First-principles data

compound, space group, system, theory, remark, result, measured
TaNb3N4, #25, -, PBEsol, -, volume 10.4 Å³ per atom, -
ZrFeOs2B2, Cmmm, spins up-up-down, PBEsol, -, net moment 0.10 μB per atom, -
Sc3Ni2Al, P4/mmm, -, PET-OMat-S (machine-learned potential), without LO-TO splitting, top optical phonon 286 cm⁻¹, -
Cs3MoO3F3, #146, -, HSE06, -, theoretical smallest direct gap 5.675 eV, -
orthorhombic perovskite SrMoO3, #74, [100]–[001] shear strain: +6.75%, OFR2, -, density of states within about 0.2 eV of the Fermi level 0.419 states/eV per atom, -
PtBiSn6, #148, -, PBEsol, -, theoretical band gap 0.00 eV, -
Li8SnPbO8, Amm2, on the lattice of Li8SnGeO8, mBJ, -, mean electron mass 0.82 electron masses, -
α-B, R-3m, -1.6% uniaxial strain along [11-20], TASK, -, theoretical smallest direct gap 1.953 eV, "B (amorphous): smallest direct gap = 2.08 eV (298 K, onset of direct absorption, tentative assignment, 0.37 um film, optical absorption)"
Al3NO7, #160, -, PBEsol, -, energy of formation -2.11 eV per atom, -
SnZrTi2O8, #89, -, CHGNet 0.3.0 (machine-learned potential), -, lowest optical phonon at the zone centre (negative if imaginary) 83.46 cm⁻¹, -
Si5Se7, C2/m, -, PET-OMat-S (machine-learned potential), doubtful: it relaxed to a cell whose proportions differ from the given one's by over 8%; without LO-TO splitting, top optical phonon 378 cm⁻¹, -
UCo4Sn, #216, -, LDA, -, volume 13.1 Å³ per atom, -